First-principles data

According to TASK, C at an interstitial site near the interface between (11-20)-oriented 4H-SiC and its SiO2 overlayer (0.9 Å into the 4H-SiC from interface 1, bonded to 1 C + 2 Si at charge +2, bonded to 1 C + 3 Si at charge -2) (remark: one site in one model; shallow levels aren't counted; a lower state of another sort isn't counted; the defect moves or rebonds away from this site) has a favored charge state with the Fermi energy at the 4H-SiC VBM of 1 e and a thermodynamically stable charge state with the Fermi level at the 4H-SiC CBM of 0.00 e.